clean Si(100)-p(2×2) surface with asymmetric dimers, Cl atom (bonded to P; one of 3 alike) of intact adsorbed PCl3, coverage 0.85 per nm²
functional: r²SCAN+rVV10
remark: at best metastable, as a reacted form is lower
length of the Cl–P bond: 2.01 angstrom
height relative to the topmost heavy atom of the surface before adsorption: 2.8 angstrom

clean Cu(111), Cl atom (bonded to P; one of 3 alike) of intact adsorbed PCl3, coverage 1.14 per nm²
functional: r²SCAN+rVV10
remark: at best metastable, as a reacted form is lower
length of the Cl–P bond: 2.06 angstrom
height relative to the topmost heavy atom of the surface before adsorption: 3.2 angstrom

hydroxylated α-Al2O3(0001), with 15.3 bridging OH per nm², Cl atom (in Cl2P; bonded to P; accepting an H bond from O; one of 2 alike) of reacted PCl3 (split into Cl2P (on O) and HCl (with H from the slab, with no bond to the surface)), coverage 0.73 per nm²
functional: r²SCAN+rVV10
remark: other products may be lower
length of the Cl–P bond: 2.16 angstrom
accepted H-bond length (H···acceptor, O donor): 2.31 angstrom
height relative to the topmost heavy atom of the surface before adsorption: 2.7 angstrom